First-principles data

r²SCAN gives an O atom (bonded to 3 In and 1 Ga; 3.21 Å from the defect) at interstitial H (charge -1; as H on metal; nearest metals Zn at 1.7 Å, In at 1.9 Å, Zn at 2.6 Å, Zn at 3.4 Å and Ga at 3.4 Å) in InGaZnO4 with an amorphous structure (remark: such values missed their lab check; a learned potential made the glass; usually not the lowest form at this charge) a ¹⁷O QCC (C_Q) of -1.43 MHz and a η_Q of 0.82. rev-vdW-DF2//r2SCAN+rVV10 predicts that the ligand transfer O* + NbF5 → O-NbF4* + F*, which hands F to a top Cu atom (originally bonded to 3 O) on bare CuO(111) (1.39 nm² cell) (remark: not checked against measurements; a higher saddle may lie on the way; its electronic state is in doubt; r2SCAN+rVV10 distorts this crystal's cell) has an intrinsic activation energy (relative to the adsorbed reactant) of 0.66 eV, a saddle-point energy relative to the separated reactants of -0.75 eV and a backward reaction barrier of 0.26 eV.